DFT results

With r2SCAN meta-GGA, we obtain for LiSiNO in Pmmn (on the lattice of LiTiNO) (remark: without LO-TO splitting) a highest phonon wavenumber at q = 0 (without LO–TO splitting) of 752 cm^-1.